Computed values

formula & symmetry & system & theory & result \\
\hline
Cu1 Ir1 Ni6 Ru8 & C2/m & - & HSE06 & density of states within about 0.4 eV of the Fermi level 0.822 states/eV per atom; energy of mixing from CuRu4Ni3 and IrRu4Ni3 in the P2/m structure 3.698 meV/atom \\
In1 Ti3 & Pm-3n & neutral Ti-site vacancy (V$_{\mathrm{Ti}}$), cell size N$_{atoms}$ = 32 & r2SCAN+SOC & density of states within about 0.4 eV of the Fermi level 1.290 states/eV per atom \\